cubic GaAs, Cu–S defect pair (CuGa–SAs), charge state -1, C_3v symmetry by PBEsol at r²SCAN's lattice => S–Cu bond length at the defect (64-site supercell, single k-point) 2.296 Å